Simulation summary

compound	symmetry	case	theory	remark	formation energy for EF in the middle of the band gap [eV]
ordered Sc0.25Al0.75N	Cm	N-on-Al antisite defect (N_Al), at (0.49, 0, 0.49) on Wyckoff site 2a, growth optimized to form this defect	r2SCAN with HSE06 band edges	-	6.80
AgBi2InS5	Cmc21	H in an interstitial position (H_i), at the chemical potential limit most favorable to the defect	r2SCAN with HSE06 band edges	-	0.85
YSc2N3	P-3m1	Sc vacancy, in the growth that favours it most	r2SCAN with HSE06 band edges	further charges may be stable	6.31
RhGeTe	Pbca	I on Te's site, in the growth that favours it most	r2SCAN with HSE06 band edges	further charges may be stable	1.17
AgGeP3Si	Cm	Si vacancy (V_Si), at the chemical potential limit most favorable to the defect	r2SCAN with HSE06 band edges	-	0.53
CuHf2LaN4	Cmcm	Ho substituting for La (Ho_La), Δμ from equilibrium with the host's decomposition products	r2SCAN with HSE06 band edges	-	1.06
BiZn2VO6	P-1	N on O's site, site 2i at 0.44 0.62 0.19, in the growth that favours it most	r2SCAN with HSE06 band edges	-	2.60
sodium thioarsenite	P213	As interstitial (As_i), at the chemical potential limit most favorable to the defect	r2SCAN with HSE06 band edges	-	1.59
gallium vanadate	Cmcm	Si substituting for Ga (Si_Ga), at the chemical potential limit most favorable to the defect	r2SCAN with HSE06 band edges	further charges may be stable	0.84
bismuth(III) selenide	C2/m	Pb substituting for Bi (Pb_Bi), 4i, frac. coords. 0.23 0 0.7, growth conditions minimizing the defect's E_form	r2SCAN+rVV10 with HSE06 band edges	-	1.28
Bi3O7Sb	P-1	H in an interstitial position (H_i), at the chemical potential limit most favorable to the defect	r2SCAN with HSE06 band edges	-	0.42
Ga2SbSe4	P4/nnc	P substituting for Se (P_Se), at the chemical potential limit most favorable to the defect	r2SCAN+rVV10 with HSE06 band edges	-	0.46